First-principles data

crystal & case & functional & remark & result \\
\hline
α-Al2O3(0001) bearing 15.3 bridging OH per nm² (hydroxylated) & reaction O-H* + O-Al(iBu)2* → (O)2Al(iBu)* + isobutane (later ligand exchange; following O-H* + Al(iBu)3 → O-Al(iBu)2* + isobutane; the grafted Al is bonded to one O and one OH of the surface), 1.37 nm² cell & r2SCAN+rVV10 & - & highest occupied level of the slab (after the step, with any gaseous product gone, relative to vacuum) -4.87 eV; lowest unoccupied level of the slab (after the step, with any gaseous product gone, relative to vacuum) -0.87 eV; change in the cell's outward dipole (after the step, with any gaseous product gone, from the surface before the step) 0.19 e Å \\
InP(001)-2×4 mixed-dimer surface, clean & reaction SbH3(g) → SbH2* + H* (dissociative adsorption; SbH2 goes to the In atom and H to the P atom) at the two atoms of one dimer (bare In and bare P), 2.77 nm² cell & r2SCAN+rVV10 & its k-points omit Γ, so the gap may be too wide & highest occupied level of the slab (before the step, relative to vacuum) -4.67 eV; lowest unoccupied level of the slab (before the step, relative to vacuum) -3.30 eV \\
AlN(10-10), with one NH2 on each top Al and one H on each top N & reaction N-H* + N-Ti(NH2)3* → (N)2Ti(NH2)2* + NH3 (condensation; following N-H* + TiCl4 → N-TiCl3* + HCl and then N-TiCl3* + NH3 → N-TiCl2(NH2)* + HCl and then N-TiCl2(NH2)* + NH3 → N-TiCl(NH2)2* + HCl and then N-TiCl(NH2)2* + NH3 → N-Ti(NH2)3* + HCl; the grafted Ti is bonded to one NH and one NH2 of the surface), 0.93 nm² cell & r2SCAN+rVV10 & - & highest occupied level of the slab (after the step, with any gaseous product gone, relative to vacuum) -4.44 eV; lowest unoccupied level of the slab (after the step, with any gaseous product gone, relative to vacuum) -1.77 eV; change in the cell's outward dipole (after the step, with any gaseous product gone, from the surface before the step) 0.56 e Å \\
amorphous Si2N2O with 1.7 NH2, 3.4 OH and 3.4 NH per nm² & etch step (*O)Si(OH)3 + H2O(g) + H2O(g) → *OH + H2O(g) + Si(OH)4(g) (H2O breaking the last Si-O back bond, with a second H2O as the proton's relay; once the site has reacted with 2 H2O), at the Si that starts bonded to O at 1.62, O at 1.62, O at 1.63 and O at 1.63 Å, whose 1.62 Å bond breaks, 1.18 nm² cell & r2SCAN+rVV10 & its edge-sharing tetrahedra may be unusually reactive; one patch of a glass that a learned potential made; one site of one small amorphous model; the surface is metastable, as it has a lower form & highest occupied level of the slab (after the step, with any gaseous product gone, relative to vacuum) -5.94 eV; lowest unoccupied level of the slab (after the step, with any gaseous product gone, relative to vacuum) -1.51 eV; change in the cell's outward dipole (after the step, with any gaseous product gone, from the surface before the step) -0.08 e Å \\